Computed values

a 3-atom Al cluster on bare Si(100), with buckled dimers (p(2×2)), lowest form found, unreacted with the surface
functional: DFT-PBEsol
remark: the same calculation in r2SCAN+rVV10 missed its lab check
energy per atom to break the cluster up completely into isolated adatoms on the surface: 0.46 eV
E_detach (one atom to an isolated adatom): 0.57 eV
formation energy per atom relative to the bulk metal: -0.01 eV
Eb/n relative to isolated gas-phase atoms (positive = bound): 3.82 eV